| Formula | Symmetry | System | Theory | Shortest S-Cu distance [Å] | Displacement of S off the lattice site [Å] |
|---|---|---|---|---|---|
| cubic copper | Fm-3m, no. 225 | pair of substitutional Cl and S atoms on the Cu sublattice, 4.62 Å pair in a 108-site cell, parent sites 4.37 Å apart, 2 host atoms common to both first shells | r²SCAN | 2.52 | 0.07 |